First-principles data

Ga4AlAs5 (space group Imm2) by PET-OMat-S (machine-learned potential) → shear modulus (Hill average) 38.80 GPa, Young's modulus (Hill average) 95.97 GPa, Poisson's ratio (Hill average) 0.237, Vickers hardness (empirical estimate) 5.859 GPa, longitudinal speed of sound in a polycrystal 4.863 km/s, transverse speed of sound in a polycrystal 2.857 km/s
GaLaNY2 (space group P4/mmm) by PET-MAD-S 1.6 (machine-learned potential) → elastic constant C44 31.16 GPa, Poisson's ratio (Hill average) 0.248, longitudinal speed of sound in a polycrystal 4.787 km/s, transverse speed of sound in a polycrystal 2.772 km/s, elastic Debye temperature 321.4 K
CuGaSn (space group F-43m) by N12 → formation energy -0.06 eV/atom
Cl6PdSr (space group R-3) by N12 (remark: without LO-TO splitting) → highest zone-center phonon 319 cm-1
PdSb3Zr2 (space group P-4m2), (001) biaxial strain, ε_∥ = +3%, ε_⊥ = 0 by r²SCAN → lowest optical phonon at the zone centre (negative if imaginary) 52.49 cm⁻¹
O6Ru2Si (space group P-31m) by PBEsol+SOC → magnetic moment 0.11 μB/atom
AuInTe2 (space group P1), +1.6% biaxial strain in the (001) plane by r2SCAN+SOC → volume 33.1 Å³/atom
CaLaRu2Sn2 (space group P4mm), under biaxial strain of +1.5% in the (001) plane by MACE-MPA-0 (machine-learned potential) (remark: without LO-TO splitting) → highest zone-center phonon 179 cm-1
GaLaOS2 (space group Pbcm) by HSE12s+SOC → volume 18.4 Å³/atom
CaMgPSbSr (space group Cmc2_1) by r²SCAN → lattice constant a 4.425 Å, lattice constant b 16.86 Å, lattice constant c 7.693 Å, density 3.527 g/cm³, mean distance to the nearest neighbour 2.804 Å, mean distance from Sb to its 8 nearest neighbours 3.191 Å
CuHf4Sc (space group P4/mmm) by r2SCAN+SOC → volume 21.0 Å³/atom
platinum diselenide (space group Fd-3m), in the unit cell of PtS2 by MS-B86bl → calculated smallest direct gap 0.932 eV